{"compound": "MgInBr3", "space_group": "R3m, No. 160", "method": "G0W0 from r2SCAN", "lowest direct QP gap from one-shot GW starting from r2SCAN [eV]": 5.47, "r2SCAN-based G0W0 direct–fundamental gap difference [eV]": 0.40}
{"compound": "Tl2PbGeI6", "space_group": "R3, No. 146", "method": "optB86b-vdW", "mean atomic volume [Å3/atom]": 42}
{"compound": "CsSiI3", "space_group": "R3m", "method": "r2SCAN+rVV10", "ρ_calc [g/cm^3]": 4.42, "ΔE vs. competing phases [meV per atom]": 120, "cohesive energy (E_coh) [eV per atom]": 2.80}
{"compound": "MgNiSb", "space_group": "Pnma, No. 62", "method": "a learned potential, which relaxed it where DFT didn't", "MLFF-relaxed volume [Å3/atom]": 18.18, "MLFF formation energy at the MLFF-optimized geometry [eV per atom]": -0.428, "energy relative to competing phases after MLIP-only relaxation [meV per atom]": 33}
{"compound": "LiTlSe2", "space_group": "I-4m2, No. 119", "method": "r2SCAN+rVV10", "ρ_calc [g/cm^3]": 6.17, "ΔE vs. competing phases [meV per atom]": 108, "cohesive energy (E_coh) [eV per atom]": 2.95}
{"compound": "BaAl2", "space_group": "Fd-3m", "method": "r2SCAN+rVV10", "ΔEf [eV per atom]": -0.3}
{"compound": "AgGa3As2Se2", "space_group": "P-4m2, No. 115", "method": "HSE06", "calculated band gap Eg [eV]": 1.0}
{"compound": "lanthanum borogermanate stillwellite", "space_group": "P31, No. 144", "method": "r2SCAN", "ρ_calc [g/cm^3]": 5.15, "cohesive energy (E_coh) [eV per atom]": 6.30}
{"compound": "RaPoO3", "space_group": "Pm-3m", "method": "r2SCAN+rVV10", "mean atomic volume [Å3/atom]": 17}
{"compound": "BaPbTi2O6", "space_group": "Amm2", "method": "r2SCAN", "ρ_calc [g/cm^3]": 6.83, "cohesive energy (E_coh) [eV per atom]": 6.10}
{"compound": "K2SnI4", "space_group": "C2/m", "system": "gap: HSE06, wavelength: 589, thickness: 500", "method": "r2SCAN with independent particles and HSE06's gap, at 589 nm", "real part of the refractive index at 589 nm (provided the direct gap exceeds the photon energy)": 2.06, "birefringence at 589 nm (if below the direct band gap)": 0.108}
{"compound": "TlPbAs", "space_group": "P-3m1", "method": "r2SCAN+rVV10", "ΔEf [eV per atom]": -0.1}